[r2SCAN on r2SCAN+rVV10 geometries] bare Ta(110), reacted AlMe2(OiPr) (split into C5H12AlO (on Ta) and H (on Ta)), coverage 0.81 per nm² (remark: other products may be lower): surface work function in the presence of the adsorbate = 3.89 eV
[r2SCAN on r2SCAN+rVV10 geometries] clean Mo(110) surface, intact adsorbed Hf(OtBu)4, areal coverage of 0.65 per square nanometer: surface work function in the presence of the adsorbate = 3.07 eV
[r2SCAN on r2SCAN+rVV10 geometries] Ru(0001), with a quarter layer of O in hcp hollows (2×2), adsorbed atomic S, coverage 0.99 per nm²: surface work function in the presence of the adsorbate = 5.25 eV